| Formula | Case | Functional | Remark | Relative energy ΔE of the reactant complex (free gas + empty glass = 0) [eV] |
|---|---|---|---|---|
| Si36N22C28H54 model of a-SiCN:H at 39 at% H | reaction Si-CH3 + CH3OH → Si-OCH3 + CH4 of one molecule with one Si-CH3 bond, at one 1.87 Å bond picked for a low transition state, with the attacked Si bonded to 2 N and 2 C, and the leaving C to 3 H and 1 Si at angles of 109°, 110° and 114° to the bond | r²SCAN on r²SCAN+rVV10 geometries | not checked against measurements; the glass is a bond-switching model | -0.04 |
| porous OSG (SiCOH) network of composition Si27C18O45H54 with three Si atoms for every two methyl groups | reaction Si-CH3 + NH3 → Si-NH2 + CH4 of one molecule with one Si-CH3 bond, at one 1.84 Å bond picked as typical, with the attacked Si bonded to 3 O and 1 C, and the leaving C to 3 H and 1 Si at angles of 111°, 111° and 112° to the bond | rev-vdW-DF2 on r²SCAN+rVV10 geometries | not checked against measurements; the glass is a bond-switching model | -0.25 |
| silicon-rich hydrogenated amorphous silicon nitride (SiN:H) with 13% H (modelled as Si52N56H16) | reaction Si-Si + HF → Si-F + H-Si of one molecule with one Si-Si bond, at one 2.34 Å bond picked as typical, with the attacked Si bonded to 3 N and 1 Si, and the leaving Si to 3 N and 1 Si at angles of 94°, 101° and 129° to the bond | r²SCAN+rVV10 | not checked against measurements; the glass is a bond-switching model | -0.37 |
| hydrogenated amorphous silicon carbide (a-SiC:H, 42 at.% H, Si40C44H60 cell) | reaction Si-H + HCl → Si-Cl + H2 of one molecule with one Si-H bond, at one 1.51 Å bond picked as typical, with the attacked Si bonded to 1 H and 3 C, and the leaving H to 1 Si | r²SCAN+rVV10 | not checked against measurements; the glass is a bond-switching model | 0.06 |
| organosilica glass (SiCOH) with Si:CH3 = 3:1 (model composition Si30C10O55H30) | reaction Si-CH3 + NH3 → Si-NH2 + CH4 of one molecule with one Si-CH3 bond, at one 1.84 Å bond picked for a low transition state, with the attacked Si bonded to 3 O and 1 C, and the leaving C to 3 H and 1 Si at angles of 107°, 113° and 114° to the bond | r²SCAN+rVV10 | not checked against measurements; the glass is a bond-switching model | -0.07 |
| amorphous phase of SiO2 | reaction Si-O + HCl → Si-Cl + H-O of one molecule with one Si-O bond, at one 1.62 Å bond picked for a low transition state, with the attacked Si bonded to 4 O, and the leaving O to 2 Si at an angle of 128° to the bond | r²SCAN on r²SCAN+rVV10 geometries | not checked against measurements; a learned potential made the glass | -0.08 |
| amorphous organosilicate dielectric (SiCOH) with a CH2 bridge fraction of 0.25 (model composition Si32C16O48H32) | reaction Si-C + HF → Si-F + H-C of one molecule with one Si-C bond, at one 1.86 Å bond picked for a low transition state, with the attacked Si bonded to 2 O and 2 C, and the leaving C to 2 H and 2 Si at angles of 105°, 106° and 126° to the bond | rev-vdW-DF2 on r²SCAN+rVV10 geometries | not checked against measurements; the glass is a bond-switching model | -0.36 |
| a-SiN:H with 20 at.% H (Si44N62H26 model) | reaction Si-H + HBr → Si-Br + H2 of one molecule with one Si-H bond, at one 1.48 Å bond picked as typical, with the attacked Si bonded to 2 H and 2 N, and the leaving H to 1 Si | r²SCAN on r²SCAN+rVV10 geometries | not checked against measurements; the glass is a bond-switching model | 2.15 |
| borophosphosilicate glass with a 3:2:14 molar ratio of boron to phosphorus to silicon (model composition Si28B6P4O75) | reaction P-O + H2 → P-H + H-O of one molecule with one P-O bond, at one 1.56 Å bond picked for a low transition state, with the attacked P bonded to 4 O, and the leaving O to 1 P and 1 Si at an angle of 152° to the bond | rev-vdW-DF2 on r²SCAN+rVV10 geometries | not checked against measurements; the glass is a bond-switching model | 0.37 |
| phosphosilicate glass (PSG) with P:Si = 1:8 (Si32P4O74 model) | reaction P=O + HF → P(F)-OH of one molecule with one P=O bond, at one 1.45 Å bond picked as typical, with the attacked P bonded to O at 1.45, O at 1.55, O at 1.55 and O at 1.59 Å, and the double bond's O to 1 P | rev-vdW-DF2 on r²SCAN+rVV10 geometries | not checked against measurements; the glass is a bond-switching model | -0.65 |
| a-SiOCN containing 11 at.% H (Si40O40N18C10H14 cell) | reaction Si-O + H2 → Si-H + H-O of one molecule with one Si-O bond, at one 1.66 Å bond picked for a low product, with the attacked Si bonded to 2 O, 1 N and 1 C, and the leaving O to 2 Si at an angle of 172° to the bond | r²SCAN on r²SCAN+rVV10 geometries | not checked against measurements; the glass is a bond-switching model | 0.14 |
| amorphous SiBCN with 8% H (modelled as Si28B24N54C8H10) | reaction Si-N + H2O → Si-OH + H-N of one molecule with one Si-N bond, at one 1.72 Å bond picked as typical, with the attacked Si bonded to 3 N and 1 C, and the leaving N to 1 B and 2 Si at angles of 108° and 117° to the bond | r²SCAN+rVV10 | not checked against measurements; the glass is a bond-switching model; other bonds change too; this glass's gap and easiest reactions may be those of defects | 1.83 |